## FeLiO6Pb2, slab model of the (010) surface, about 8 Å thick (on the ordered crystal's own axes)
PBEsol results
remark: not the ground state
net magnetization: 0.34 Bohr magnetons per atom